## CIN (R3m, No. 160)
HISS+SOC results
CBM effective mass: 0.87 m0

## YLi2AsO4 (P2/m, No. 10)
DFT-r2SCAN results
hole effective mass mh* harmonically averaged over directions: 0.704 m0
median of the energy distribution of optical transitions: 6.634 eV